Within Stillinger-Weber (force field), CdZnSe2 [R3m] ((0001) plane strained biaxially by -1%) is found to have a lowest optical phonon frequency at Γ (imaginary shown as negative) of 74.57 cm⁻¹.

NbWS3Se [P3m1] was studied in PBE+D3(BJ), where its electronic DOS in a window of about ±0.2 eV centered on the Fermi energy equals 0.451 states/eV per atom, its directionally averaged bare plasma frequency equals 2.319 eV, its intraband plasma energy for polarisation parallel to the basal plane equals 2.716 eV, its Drude ħω_p (c-axis component) equals 1.175 eV, its direction-averaged resistivity scaling figure of merit (ρ0λ) equals 27.50 10⁻¹⁶ Ω m² and its ρλ perpendicular to the c-axis equals 19.77 10⁻¹⁶ Ω m².

Within DFT-r2SCAN, KTlBr2 [P-3m1] is found to have a volume per atom of 36.8 Å3/atom.

Within DFT-r2SCAN, GeSi3O8 [P321] is found to have a ρ of 2.453 g/cm^3, an average nearest-neighbour interatomic distance of 1.618 Å, a unit cell dimension a of 5.053 Å and a c lattice constant of 17.44 Å.

SbVSe4 [P-6m2] was studied in DFT (LDA), where its net magnetization equals 0.12 μB per atom.

Within vdW-DF-cx, SrFe2P4O14 [P-1] ((001) plane strained biaxially by +1.5%) (remark: not the ground state) is found to have a net magnetization of 0.48 μB per atom.

Within WC, yttrium tantalate [Cmmm] is found to have a directionally averaged hole effective mass (harmonic mean) of 2.279 mₑ.

Within DFT-PBE, NbWSe4 [P-6m2] (-4.5% [1-100] uniaxial strain) is found to have an electronic DOS in a window of about ±0.2 eV centered on the Fermi energy of 0.466 states/eV per atom.

Within PW91, a 2D slab of antimony trisulfide (biaxially strained in plane by +1%) (remark: without LO-TO splitting) is found to have an ω_max(Γ) of 271 cm⁻¹.

Hf2TiMoSi2 [P2_1/m] ((010) plane strained biaxially by +2.4%) was studied in MACE-MPA-0 (machine-learned potential), where its energy relative to the unstrained structure equals 15.37 meV per atom and its average in-plane stress (σxx + σyy)/2 (tensile > 0) equals 5.998 GPa.

W2RuPt [Pmm2] was studied in SevenNet-l3i5 (machine-learned potential), where its lowest optical phonon frequency at Γ (imaginary shown as negative) equals 35.12 cm⁻¹.

Within DFT-PBEsol, CoPt3Cu3 [Imm2] ((001) plane strained biaxially by +1.5%) is found to have a unit cell dimension a of 2.704 Å, a cell parameter along the b axis of 3.739 Å, a c lattice constant of 18.32 Å, a ρ of 14.97 g/cm^3, an average nearest-neighbour interatomic distance of 2.490 Å and a d_min(Co–first shell) of 2.457 Å.

Hf3Pt [P6_3/mmc] was studied in DFT-r2SCAN, where its electronic DOS in a window of about ±0.2 eV centered on the Fermi energy equals 0.900 states/eV per atom.

Within DFT-PBE, MgCd3Zn2S6 [P3m1] (+1.5% axial strain along [1-100] at fixed cross-section) is found to have a calculated band gap of 1.31 eV.

Within DFT-PBE, Ru2Co4NiPt [P2/m] is found to have a volume per atom of 12.4 Å3/atom.

In2NP [R3m] was studied in LAK, where its electronic DOS in a window of about ±0.2 eV centered on the Fermi energy equals 0.075 states/eV per atom.

Within DFT-r2SCAN, ZnSnO2 [Pm] (at 4 gigapascals) is found to have a distance from Sn to its farthest first-shell neighbor of 2.271 Å and a volume strain εV of -7.444 %.

Within DFT-PBE, TaNbP2 [Imm2] is found to have a ρ of 8.735 g/cm^3, an average nearest-neighbour interatomic distance of 2.542 Å, a unit cell dimension a of 3.322 Å, a cell parameter along the b axis of 6.678 Å, a c lattice constant of 5.755 Å and a mean distance d_avg of the 6 nearest atoms from the P site of 2.543 Å.

BaSrHfTiO6 [P4/nmm] ((001) plane strained biaxially by -2.25%) was studied in DFT-PBEsol (remark: doubtful), where its directionally averaged hole effective mass (harmonic mean) equals 1.293 mₑ.

Li2PBiO6 [R3] was studied in B3LYP, where its calculated band gap equals 3.27 eV.

Within DFT (LDA), SnSiGe2 [P3m1] ((0001) plane strained biaxially by +1%) (remark: without LO-TO splitting) is found to have an ω_max(Γ) of 352 cm⁻¹.

boron phosphate [C2] was studied in DFT (LDA) (remark: doubtful: it includes the strain energy of another functional's geometry), where its ΔE vs. P3121 order equals 241.6 meV per atom.

Within PET-MAD-S 1.6 (machine-learned potential), Pb4Sn3S5Se2 [R3m] ((0001) plane strained biaxially by -2%) is found to have a volume per atom of 26.2 Å3/atom.

Co9Cu [Amm2] was studied in r2SCAN+rVV10, where its net magnetization equals 1.61 μB per atom.